Simulation summary

rev-vdW-DF2 run on the reaction HCOOH* → HCOO* + H* on Rh(211) precovered with 2.8 CH2CHCH2 per nm², 1.07 nm² cell (remark: this method missed its lab check on clean surfaces' barriers; any barrier to entering the layer is left out) finished: energy of the transition state relative to the gas-phase reactant = -0.33 eV
HSE06 ΔSCF on r2SCAN+rVV10 geometries run on hydroxylated monoclinic ZrO2 (-111) facet with 4.5 μ-OH groups per nm², surface Zr atom (bonded to 6 O, and to Cl of the adsorbate; 1.5 Å below the adsorbate-free surface's top heavy atom; one of 2 alike) beside intact adsorbed SiHCl3, 0.75 nm⁻² coverage (remark: its lab check passed, but had no case like this; its calibration, in a metal, may not carry over; at best metastable, as a reacted form is lower; a bond of the surface opens; less sure for a transition metal in a compound) finished: core-level Zr 3d5/2 binding energy (from the vacuum level of the adsorbate-free surface, calibrated to one measured line) = 186.31 eV
rev-vdW-DF2 run on a bilayer of SnSSe (Se-Sn-S from the bottom) on PtSe2 sliding from AbC AcB to AbC BaC stacking, sites lettered from the bottom, anions in capitals, strained to a common lattice (remark: not checked against measurements) finished: lattice constant = 3.734 Å, change in the electrostatic potential step (vacuum above minus below) = -216.9 mV, switchable 2D polarization (half the magnitude of the change in the vertical dipole per area) = 0.960 pC/m
HSE06 on r2SCAN geometries run on amorphous In-Ga-Zn oxide (In:Ga:Zn = 2:1:2), O atom (bonded to 1 In and 2 Zn; 3.58 Å from the defect) at an O vacancy holding one H (charge +1; as H on metal; the missing O was bonded to 2 In and 1 Zn; nearest metals In at 2.1 Å, Zn at 2.5 Å, Zn at 2.6 Å, In at 2.7 Å and Zn at 3.2 Å) (remark: such values missed their lab check; a learned potential made the glass) finished: quadrupole coupling C_Q of ¹⁷O = -4.59 MHz
DFT (r2SCAN) run on B1 MgO, N at the O position next to an interstitial H atom, charge +1, Cs but nearly C3v symmetry, local vibrational mode: the 2nd highest of 3, a bend or wag of H across its bond to N finished: harmonic wavenumber = 1177 cm-1, harmonic wavenumber (D in place of the defect's H) = 860 cm-1, harmonic wavenumber (²⁶Mg in place of ²⁴Mg at a Mg 1.88 Å from the defect's H) = 1175 cm-1
r2SCAN ΔSCF on r2SCAN+rVV10 geometries run on clean (110) surface of molybdenum, surface Mo atom (bonded to 10 Mo, and to Ge of the adsorbate; level with the adsorbate-free surface's top heavy atom) beside reacted GeCl4 (split into Ge (on Mo) and 4 × Cl (on Mo)), 0.89 nm⁻² coverage (remark: its lab check passed, but had no case like this; other products may be lower) finished: core-level Mo 3d5/2 binding energy (from the Fermi level, calibrated to one measured line) = 227.63 eV, core-level Mo 3d5/2 binding-energy shift (relative to the substrate's own line) = -0.27 eV, initial-state part of the Mo 3d5/2 shift (relative to the substrate's own line) = -0.25 eV, final-state (screening) part of the Mo 3d5/2 shift (relative to the substrate's own line) = -0.02 eV
r2SCAN-D4/SMD//B3LYP-D4 run on In–O bond cleavage in the indium silicate cluster model [In(OH)3–OSi(OH)3]⁻ by aqueous HCl, 3 extra explicit H2O, [preassociated etchant] = 1 M, via initial coordination of the entering group to the metal (remark: this method missed its lab check; the change with temperature is unreliable; the metal has fewer neighbors than in many solids, so may react far more easily than its film; the metal may hold too few waters; ωB97M-V's barriers on metals are below measured ones; forms with a further bridge, which can be much lower, were left out) finished: log10 of the Eyring rate per bond in s⁻¹ (80 °C, 1 mol/L of preassociated etchant) = 9.9
hybrid DFT (HSE06) run on Si dangling bond (backed by three O) with added H near the interface of SiO2 on Si0.75Ge0.25(001) strained to Si, 3.6 angstroms inside the SiO2 (amorphous) from interface 2 (remark: one site in one model; a lower structure may be missing; this method missed its lab check) finished: binding energy (positive if bound) relative to a free H atom (charge 0 before and after) = 4.23 eV, binding energy (positive if bound) relative to a free H atom (Fermi level at the VBM of Si0.75Ge0.25) = 4.23 eV, binding energy (positive if bound) relative to a free H atom (Fermi level at mid-gap of Si0.75Ge0.25) = 4.23 eV, binding energy (positive if bound) relative to a free H atom (Fermi level at the CBM of Si0.75Ge0.25) = 4.23 eV
PBEsol on HSE06 geometries run on diamond cubic Si, substitutional Sb dopant next to a substitutional Te dopant, charge 0, spin 1/2, about C3v symmetry, nucleus: Si with 4 Si at 2.35 to 2.36 Å, 3.87 Å from the atom with the most spin, mean of 3 alike (remark: the cell is far too small for this state; the isotropic part lacks core polarization) finished: isotropic ²⁹Si hyperfine coupling a = -5.98 MHz, axial ²⁹Si hyperfine coupling b (A∥ = a + 2b) = -0.65 MHz
r2SCAN + one-dimensional multiphonon theory with HSE06 coupling run on cubic Y2O3, N at the O position, spin state with total moment 1 μB for defect charge 0 and 0 μB for defect charge -1 (remark: the host also self-traps holes; other routes probably dominate; such values missed their lab check badly, and real capture can be far faster) finished: direct multiphonon capture cross-section at 300 K (hole capture at charge -1) = 3.5e-16 cm²
HSE06 ΔSCF on r2SCAN+rVV10 geometries run on hydroxylated α-Al2O3(1-102), with 4.1 terminal OH and 4.1 bridging OH per nm², C atom (bonded to 2 O and C, and to O of the surface) of intact adsorbed acetic acid, coverage 0.82 per nm² (remark: a bond of the surface opens) finished: core-level C 1s binding energy (from the vacuum level of the adsorbate-free surface, calibrated to one measured line) = 294.78 eV
harmonic transition-state theory on rev-vdW-DF2 run on dissociation of adsorbed Si2Cl6 into 2 SiCl3* on Si-terminated Mo3Si(110) precovered with 3.0 PF3 nm⁻², 1.35 nm² of surface per periodic cell (remark: this method missed its lab check on clean surfaces' barriers; the layer rearranges into a higher form than its reference, and a lower one may exist; any barrier to entering the layer is left out; only an estimate, as no saddle converged; may be too fast, as any rise to the separated fragments isn't counted) finished: log10 of the reaction probability per collision from the gas (300 °C, if the layer doesn't block it) = -5.2
hybrid DFT (HSE06) run on gallium on the hafnium site near the interface of a-HfO2 on a-In3GaZn2O8, 8-coordinated site (all O) in amorphous HfO2, 1.9 Å away from interface 1 (remark: one site in one model; includes a wider rearrangement of the stack; involves a charge at which the stack's own anions bond to each other; not converged with the cell's size; this method missed its lab check) finished: transition level above valence band of amorphous In3GaZn2O8 (+1/-1) = 1.38 eV, transition level below conduction band of amorphous In3GaZn2O8 (+1/-1) = 0.89 eV, transition level above valence band of amorphous HfO2 (+1/-1) = 1.81 eV, transition level below conduction band of amorphous HfO2 (+1/-1) = 3.74 eV
DFT-PBEsol run on clean (0001) surface of ruthenium, band of the antisymmetric deformation of CH3 bonded to C (4 modes per cell) at the reacting site after the step ZnEt* → Zn* + Et* (earlier: ZnEt2 dissociates at its bond to Et), cell covering 1.0 square nanometres (remark: not checked against measurements; the product may have lower forms) finished: infrared intensity (per cell, field normal to the surface) = 5.0 km/mol
ωB97M-V//ωB97X-D3(BJ) run on gas-phase dissociation MgCp2(OH2)⁺ → MgCp(OH2) + Cp⁺ (remark: not checked against measurements) finished: dissociation energy at 0 K = 4.55 eV
harmonic transition-state theory on r2SCAN+rVV10//rev-vdW-DF2 run on SiH2I2* → SiHI2* + H* over RuSi(110) in the CsCl structure type, Ru/Si-terminated, carrying 2.1 TMM/nm², 0.97 nm² cell, tmm: trimethylenemethane (remark: the same calculation in rev-vdW-DF2 missed its lab check on clean surfaces' barriers; the surface itself rearranges; the layer rearranges into a higher form than its reference, and a lower one may exist; the barrier may be too low, as DFT didn't follow the whole path) finished: log10 of the backward rate constant in s⁻¹ (300 °C, per site at unit coverages) = 2.2, log10 of the reaction probability per collision from the gas (300 °C, if the layer doesn't block it) = 0.0